DD-r²SCAN predicts that a sodium dopant on an indium site in bixbyite indium(III) oxide (on In bonded to 6 O at 2.19 Å on average, magnetization 1 μB per cell at charge +1 and 0 μB per cell at charge 0) (remark: the same atoms are lower as another defect; the carrier changes its orbital on the way; such barriers missed their lab check, and real ones can be far lower) has a classical barrier for electron capture at charge state +1 (configuration-coordinate diagram) of 0.29 eV and a nonradiative electron capture barrier in the Marcus approximation, charge state +1 before capture of 0.58 eV. HISS gives a defect pair of a substitutional tin impurity and the nitrogen interstitial in c-silicon (spin-polarized, total moment 1 μB at charge state 0 and 0 μB at charge state -1, not the lowest-energy structure but a metastable one at charge state 0) (remark: such barriers missed their lab check, and real ones can be far lower) a classical barrier for electron capture at charge state 0 (configuration-coordinate diagram) of 0.03 eV, a nonradiative electron capture barrier in the Marcus approximation, charge state 0 before capture of 0.03 eV and a Marcus barrier height for hole trapping at the defect with charge -1 of 1.28 eV. HISS predicts that a defect pair of an oxygen dopant on a nitrogen site and the hydrogen interstitial in wurtzite gallium(III) nitride [P6_3mc] (spin-polarized, total moment 0 μB at charge state +2 and 1 μB at charge state +1, not the lowest-energy structure but a metastable one at charge state +2) (remark: one charge is never the lowest (negative U); the pair isn't bound at some charges; such barriers missed their lab check, and real ones can be far lower) has a classical activation energy for hole capture at charge +1, from the CC diagram of 1.59 eV. DD-r²SCAN predicts that a defect pair of an aluminum dopant on a zirconium site and the hydrogen interstitial in HZO [Pc] (spin-polarized, total moment 1 μB at charge state -1 and 0 μB at charge state -2, not the lowest-energy structure but a metastable one at charge state -1) (remark: one charge is never the lowest (negative U); such barriers missed their lab check, and real ones can be far lower) has a classical barrier for electron capture at charge state -1 (configuration-coordinate diagram) of 0.13 eV and a nonradiative electron capture barrier in the Marcus approximation, charge state -1 before capture of 0.17 eV. HISS predicts that a titanium monovacancy in rutile titania [P4_2/mnm] (spin-polarized, total moment 0 μB at charge state -2 and 1 μB at charge state -3, not the lowest-energy structure but a metastable one at charge state -3) (remark: one charge is never the lowest (negative U); depends on the cell's size; from an extrapolated curve; such barriers missed their lab check, and real ones can be far lower) has a classical barrier for electron capture at charge state -2 (configuration-coordinate diagram) of 0.02 eV and a nonradiative electron capture barrier in the Marcus approximation, charge state -2 before capture of 0.02 eV. DD-r²SCAN predicts that a defect pair of a sulfur dopant on an oxygen site and the hydrogen interstitial in monoclinic hafnia (on O bonded to 3 Hf at 2.08 Å on average, magnetization 0 μB per cell at charge +1 and 1 μB per cell at charge 0) (remark: one charge is never the lowest (negative U); from an extrapolated curve; such barriers missed their lab check, and real ones can be far lower) has a classical barrier for electron capture at charge state +1 (configuration-coordinate diagram) of 0.01 eV and a nonradiative electron capture barrier in the Marcus approximation, charge state +1 before capture of 0.02 eV. r²SCAN predicts that interstitial Zr in monoclinic ZrO2 [P21/c] (net spin 1 μB at charge +1 and 0 μB at charge 0) (remark: such barriers missed their lab check, and real ones can be far lower) has a classical barrier for electron capture at charge state +1 (configuration-coordinate diagram) of 0.00 eV and a nonradiative electron capture barrier in the Marcus approximation, charge state +1 before capture of 0.00 eV. r²SCAN gives W on Al's site in wurtzite AlN [P63mc] (net spin 2 μB at charge +1 and 3 μB at charge 0) (remark: the spin is unsure; the carrier changes its orbital on the way; from an extrapolated curve; such barriers missed their lab check, and real ones can be far lower) a classical barrier for electron capture at charge state +1 (configuration-coordinate diagram) of 0.11 eV and a classical activation energy for hole capture at charge 0, from the CC diagram of 1.86 eV. r²SCAN predicts that a defect pair of a tungsten dopant on an indium site and a zinc monovacancy in IGZO [P2/m] (ordered cation arrangement, at the In site with 6 O nearest neighbours, mean distance 2.19 Å, net magnetization 1 μB in charge state +2 and 0 μB in charge state +1) (remark: one charge would lose its carrier to a band; such barriers missed their lab check, and real ones can be far lower) has a classical barrier for electron capture at charge state +2 (configuration-coordinate diagram) of 1.25 eV and a classical activation energy for hole capture at charge +1, from the CC diagram of 0.28 eV. HSE06 gives a defect pair of a boron dopant on a silicon site and a phosphorus dopant on a silicon site in α-quartz silicon dioxide (spin-polarized, total moment 0 μB at charge state 0 and 1 μB at charge state -1, not the lowest-energy structure but a metastable one at charge state 0) (remark: one charge is never the lowest (negative U); from an extrapolated curve; such barriers missed their lab check, and real ones can be far lower) a classical barrier for electron capture at charge state 0 (configuration-coordinate diagram) of 0.88 eV, a nonradiative electron capture barrier in the Marcus approximation, charge state 0 before capture of 0.79 eV and a Marcus barrier height for hole trapping at the defect with charge -1 of 0.90 eV. DD-r²SCAN predicts that a molybdenum dopant on a gallium site in monoclinic gallium(III) oxide (on Ga bonded to 6 O at 2.00 Å on average, magnetization 2 μB per cell at charge +1 and 3 μB per cell at charge 0) (remark: such barriers missed their lab check, and real ones can be far lower) has a classical barrier for electron capture at charge state +1 (configuration-coordinate diagram) of 0.17 eV and a nonradiative electron capture barrier in the Marcus approximation, charge state +1 before capture of 0.18 eV. HSE06 gives a defect pair of a sulfur dopant on an arsenic site and a gallium monovacancy in ZB gallium(III) arsenide (total spin moment of 1 μB in the -1 charge state and 0 μB in the -2 charge state) (remark: such barriers missed their lab check, and real ones can be far lower) a classical barrier for electron capture at charge state -1 (configuration-coordinate diagram) of 0.65 eV, a nonradiative electron capture barrier in the Marcus approximation, charge state -1 before capture of 0.88 eV and a Marcus barrier height for hole trapping at the defect with charge -2 of 0.20 eV. DD-r²SCAN gives a copper dopant on an yttrium site in C-type yttria (at the Y site with 6 O neighbors (average distance 2.28 Å), spin moment 1 μB in the +1 charge state and 2 μB in the 0 charge state, with the +1 charge state in a metastable structure) (remark: may be a broken-symmetry spin state; the carrier changes its orbital on the way; the host also self-traps holes; from an extrapolated curve; such barriers missed their lab check, and real ones can be far lower) a classical activation energy for hole capture at charge 0, from the CC diagram of 0.00 eV. HSE06 predicts that C on Ge's site next to S on Ge's site in diamond-cubic Ge [Fd-3m] (net spin 1 μB at charge +1 and 0 μB at charge 0) (remark: such barriers missed their lab check, and real ones can be far lower) has a classical barrier for electron capture at charge state +1 (configuration-coordinate diagram) of 0.51 eV, a nonradiative electron capture barrier in the Marcus approximation, charge state +1 before capture of 0.45 eV, a classical activation energy for hole capture at charge 0, from the CC diagram of 0.07 eV and a Marcus barrier height for hole trapping at the defect with charge 0 of 0.05 eV. DD-r²SCAN predicts that Nb on Mg's site in MgO [Fm-3m] (net spin 0 μB at charge +3 and 1 μB at charge +2) (remark: the carrier changes its orbital on the way; such barriers missed their lab check, and real ones can be far lower) has a classical activation energy for hole capture at charge +2, from the CC diagram of 0.96 eV and a Marcus barrier height for hole trapping at the defect with charge +2 of 0.88 eV. HISS gives an antimony dopant on a silicon site in sinoite (disilicon dinitride oxide) (total spin moment of 0 μB in the -1 charge state and 1 μB in the -2 charge state) (remark: one charge is never the lowest (negative U); the same atoms are lower as another defect; such barriers missed their lab check, and real ones can be far lower) a classical barrier for electron capture at charge state -1 (configuration-coordinate diagram) of 0.16 eV and a nonradiative electron capture barrier in the Marcus approximation, charge state -1 before capture of 0.10 eV.